DFT results

- cubic double perovskite barium magnesium tungstate, Co_Mg: r2SCAN with HSE06 band edges (remark: further charges may be stable) emission bandwidth at 300 K for electron capture by a center of charge +1 0.62 eV
- Pt3Ge (C2/m), (001)-oriented surface, top layer Pt, then 2 Pt: r2SCAN meta-GGA electron work function 5.5 eV